crystal  space group  method  calculated band gap [eV]
Hf2Fe3Co3B4  P6/mmm, no. 191  r2SCAN meta-GGA  0.0
RbAl(SeO4)2  C2/m, no. 12  DD-r2SCANH with spin-orbit coupling  8.4
K3Cu6S7  P-4m2, no. 115  r2SCAN meta-GGA  0.0
TaNi2Be3  P6/mmm, no. 191  r2SCAN meta-GGA  0.0
Pb(BF4)(PF6)  P1  HSE06 hybrid DFT  8.1
ScTiIn2  P4/mmm  r2SCAN meta-GGA  0.0
Cs2NiFeO4  I-4, no. 82  r2SCAN+U  1.8
MgFe3Co3P4  P-6m2, no. 187  r2SCAN meta-GGA  0.0
PtSnBr4Cl2  P1, no. 1  HSE06 hybrid DFT  1.9
RbLiMn2P2  P-3m1, no. 164  r2SCAN+rVV10  1.1
K2MgH4  I4/mmm  r2SCANh  4.6
RbNaMoO4  P3  r2SCAN meta-GGA  4.9
CsK2LaCl6  Fm-3m  HSE06 hybrid DFT  5.5
SnSb2Te4  R-3m, no. 166  vdW-DF3-opt2  0.0
NaAgTe  Pnma, no. 62  DD-r2SCANH with spin-orbit coupling  1.4
Li2MnS2  Ibam, no. 72  DFT (PBE)  1.6